{"formula": "niobium rhenium oxide (Nb8Re2O7)", "sg": "P4/mmm", "xc": "DFT (r2SCAN)", "V/N [Å^3/atom]": 12.8}
{"formula": "indium selenide (In4Se)", "sg": "I4/m", "xc": "r²SCAN+rVV10, from the optical spectrum", "ωp,intra [eV]": 6.30}
{"formula": "cobalt gold oxide (CoAuO2)", "sg": "P6_3/mmc", "xc": "r²SCANh", "theoretical min. direct gap [eV]": 2.18, "crystallographic density Dx [g/cm3]": 10.99, "energy above the convex hull of competing phases [meV per atom]": -54}
{"formula": "titanium aluminum carbide (Ti4AlC3)", "sg": "P6_3/mmc", "xc": "DFT (r2SCAN)", "crystallographic density Dx [g/cm3]": 4.38, "energy above the convex hull of competing phases [meV per atom]": -2, "cohesive energy [eV/atom]": 6.56, "density of states at the Fermi energy [per eV per atom]": 0.23}
{"formula": "LiLuIr2Sn2 intermetallic", "sg": "P6_3/mmc", "xc": "DFT-PBEsol", "ΔEf [eV/atom]": -0.57}
{"formula": "F3MoO", "sg": "Cm", "xc": "r²SCAN+U+rVV10", "modulus of rigidity (G) [GPa]": 43, "elastic modulus [GPa]": 103}
{"formula": "MgCoIrS4", "sg": "Imma", "xc": "DFT (r2SCAN)", "bulk modulus [GPa]": 111}
{"formula": "barium terbium oxide (Ba3Tb4O9)", "sg": "P2_1", "xc": "DFT (r2SCAN)", "crystallographic density Dx [g/cm3]": 7.15, "energy above the convex hull of competing phases [meV per atom]": 26}
{"formula": "As4BiHg4K8Sb3Sr4", "sg": "Pm", "xc": "r²SCAN+rVV10", "crystallographic density Dx [g/cm3]": 5.26, "energy above the convex hull of competing phases [meV per atom]": 21, "cohesive energy [eV/atom]": 2.46}
{"formula": "cadmium zinc tungsten nitride (CdZn2WN4)", "sg": "Pmn2_1", "xc": "hybrid DFT (HSE06)", "theoretical min. direct gap [eV]": 3.43}
{"formula": "BiO6PtSb", "sg": "P312", "xc": "r²SCAN+rVV10", "crystallographic density Dx [g/cm3]": 8.68, "energy above the convex hull of competing phases [meV per atom]": 23, "cohesive energy [eV/atom]": 4.44}
{"formula": "lead copper oxide (PbCu2O4)", "sg": "I4_1/a", "case": "temperature: 300, grain: 50", "xc": "Boltzmann equation in PET-OMat, on a structure that the potential relaxed and DFT didn't", "off-diagonal share of the lattice thermal conductivity at 300 K in an MLIP-based BTE calculation [%]": 10.25, "proportion of heat-carrying phonon scattering due to 4-phonon interactions at 300 K (Peierls-Boltzmann equation, machine-learning force field) [%]": 5.9, "phonon mean-free-path at a normalised accumulated thermal conductivity of 0.5 at 300 K (Peierls–Boltzmann equation, ML interatomic potential) [nm]": 20.9, "lattice thermal conductivity along the a axis at 300 K from the Boltzmann transport equation with a machine learning interatomic potential [W/(m·K)]": 2.99, "lattice contribution to the thermal conductivity along b at 300 K (Boltzmann transport, ML interatomic potential) [W/(m·K)]": 2.99, "phonon thermal conductivity along the c axis at 300 K from the BTE with an ML potential [W/(m·K)]": 3.70}